Calculated properties

Calculations on a complex of an interstitial C atom and an interstitial N atom (C(i)–N(i)) in elemental silicon (Si) (charge 0, Cs symmetry, local vibrational mode: the 2nd highest of 6, shared by the defect's N and C) with PBEsol at r2SCAN's lattice yield a harmonic frequency calculated in the 64-atom host supercell with one k-point of 994 1/cm.

Calculations on the band of the O-H stretch of OH bonded to Si (2 modes per cell) at the reacting site before the step O-H* + SiCl4 → O-SiCl3* + HCl on a-SiO2 surface at a coverage of 4.1 OH/nm² (1.5 nm² surface cell) with r2SCAN+rVV10 (remark: such values missed their lab check in r2SCAN+rVV10; one small patch, and a learned potential made the glass) yield an intensity-weighted centroid of the harmonic frequencies of 3842 1/cm, a fundamental frequency in the Morse oscillator model of 3657 1/cm and a harmonic vibrational frequency upon H-to-D isotopic substitution of 2798 1/cm.

With DFT-PBEsol, we obtain for the band of the Si-N stretch of NH2 bonded to Hf and Si (mixed with the motion of the slab's own bonds; 4 modes per cell) at the reacting site before the step N-HfCl3* + NH3 → N-HfCl2(NH2)* + HCl (earlier: HfCl4 binds at N-H and loses Cl as HCl) on β-Si3N4(0001) with 6.0 NH2 and 6.0 NH per nm² (1.5 nm² cell) (remark: such values missed their lab check in r2SCAN+rVV10) an intensity-weighted centroid of the harmonic frequencies of 785 1/cm.

Calculations on a complex of an O vacancy and an interstitial H atom (V(O)–H(i)) in theta-aluminium oxide (C2/m, #12) (charge -1, at a 3-fold site of O, Cs symmetry, local vibrational mode: the highest of 3, an asymmetric Al-H-Al stretch) with DFT (r2SCAN) yield a harmonic vibrational frequency of 2150 1/cm and an ω_harm (defect H → D) of 1537 1/cm.